{"compound": "Co₄MgS₈Zn", "space_group": "F4̄3m, no. 216", "method": "r2SCAN shifted to the HSE06 gap", "n_∞": 2.99, "high-frequency relative permittivity": 8.93, "RI at 589 nm": 3.37, "E_onset (direct absorption, α = 1/μm) [eV]": 2.61, "calculated absorption onset relative to the band gap [eV]": 0.77, "E_onset (direct absorption, α = 10/μm) [eV]": 2.76}
{"compound": "FeMgO₆Te", "space_group": "P312, no. 149", "method": "r2SCAN+U shifted to the HSE06 gap", "n_∞": 2.25, "high-frequency relative permittivity": 5.07, "RI at 589 nm": 2.44, "long-wavelength Δn": 0.492, "birefringence at 589 nm": 0.984, "E_onset (direct absorption, α = 1/μm) [eV]": 1.96}
{"compound": "MoTe₈W₃", "space_group": "P6̄m2, no. 187", "method": "r2SCAN shifted to the HSE06 gap + SOC", "n_∞": 3.83, "high-frequency relative permittivity": 14.6, "RI at 589 nm": 4.37, "long-wavelength Δn": 0.793, "birefringence at 589 nm": 0.768, "E_onset (direct absorption, α = 1/μm) [eV]": 1.16}
{"compound": "BaI₆MnNa₂", "space_group": "R3, no. 146", "method": "r2SCAN+U+rVV10 shifted to the HSE06 gap", "n_∞": 1.93, "high-frequency relative permittivity": 3.71, "RI at 589 nm": 1.99, "long-wavelength Δn": 0.001, "birefringence at 589 nm": 0.001, "Abbe number": 22}
{"compound": "IPoY", "space_group": "Pmmn, no. 59", "method": "r2SCAN+rVV10 shifted to the HSE06 gap", "n_∞": 2.59, "high-frequency relative permittivity": 6.72, "RI at 589 nm": 2.99, "long-wavelength Δn": 0.304, "birefringence at 589 nm": 0.629, "E_onset (direct absorption, α = 1/μm) [eV]": 2.42}
{"compound": "IO₂SbSr", "space_group": "Cmcm, no. 63", "method": "r2SCAN shifted to the HSE06 gap", "n_∞": 2.10, "high-frequency relative permittivity": 4.43, "RI at 589 nm": 2.17, "long-wavelength Δn": 0.093, "birefringence at 589 nm": 0.098, "Abbe number": 22}
{"compound": "F₈Li₂Pu", "space_group": "C2/m, no. 12", "method": "r2SCAN shifted to the HSE06 gap", "n_∞": 1.75, "high-frequency relative permittivity": 3.06, "RI at 589 nm": 1.81, "long-wavelength Δn": 0.060, "birefringence at 589 nm": 0.064, "E_onset (direct absorption, α = 1/μm) [eV]": 2.99}
{"compound": "ClF₂GeK", "space_group": "P2₁/m, no. 11", "method": "r2SCAN shifted to the HSE06 gap", "n_∞": 1.67, "high-frequency relative permittivity": 2.79, "RI at 589 nm": 1.71, "long-wavelength Δn": 0.253, "birefringence at 589 nm": 0.298, "Abbe number": 23}
{"compound": "CoLa₂O₆Pt", "space_group": "P2₁/c, no. 14", "method": "r2SCAN+U shifted to the HSE06 gap", "n_∞": 2.35, "high-frequency relative permittivity": 5.50, "RI at 589 nm": 2.45, "long-wavelength Δn": 0.017, "birefringence at 589 nm": 0.021, "Abbe number": 16}
{"compound": "BeCdS₂", "space_group": "P4̄m2, no. 115", "method": "r2SCAN shifted to the HSE06 gap", "n_∞": 2.29, "high-frequency relative permittivity": 5.24, "RI at 589 nm": 2.38, "long-wavelength Δn": 0.090, "birefringence at 589 nm": 0.098, "Abbe number": 19}
{"compound": "BiI₆RbV", "space_group": "P312, no. 149", "method": "r2SCAN+U+rVV10 shifted to the HSE06 gap", "n_∞": 2.16, "high-frequency relative permittivity": 4.67, "RI at 589 nm": 2.30, "long-wavelength Δn": 0.089, "birefringence at 589 nm": 0.124, "Abbe number": 9.9}
{"compound": "Mn₃O₁₀Sr₄", "space_group": "I4/mmm, no. 139", "method": "r2SCAN+U shifted to the HSE06 gap", "n_∞": 2.42, "high-frequency relative permittivity": 5.87, "RI at 589 nm": 2.70, "long-wavelength Δn": 0.011, "birefringence at 589 nm": 0.110, "E_onset (direct absorption, α = 1/μm) [eV]": 2.37}